Computed values

1. a-SiO2 with a surface OH coverage of 4.1 per nm², reaction Ru(tmm)(CO)3 → Ru(tmm)(CO)2* + CO (Ru(tmm)(CO)3 = tricarbonyl(trimethylenemethane)ruthenium) at a full inhibitor layer of trimethoxy(phenyl)silane (bound by SiPh(OMe)3 + H* → SiC8H11O2* + CH4O; 2.1 per nm²), less one molecule per cell,, 1.45 nm² supercell: rev-vdW-DF2//r²SCAN+rVV10 (remark: not checked against measurements; one patch of a glass that a learned potential made; the reference layer relaxed to a lower form; the slab has a lower form) reaction energy from the separated reactants to the adsorbed products 0.73 eV, overall energy change of reaction from isolated reactants to isolated products 0.84 eV
2. hydroxylated (001) face of anatase-phase TiO2 bearing 4.7 terminal OH groups per square nanometer, surface Ti atom (bonded to 6 O; 1.5 Å below the adsorbate-free surface's top heavy atom) beside the adsorbed product of the step O-TiCl3* + H2O → O-TiCl2(OH)* + HCl (earlier: TiCl4 binds at O-H and loses Cl as HCl), surface coverage 0.78 nm⁻²: r²SCAN+rVV10 (remark: the real surface's full reconstruction is left out; the product may have lower forms) shortest Ti–O bond length 1.79 Å, d_max(Ti–O) 2.24 Å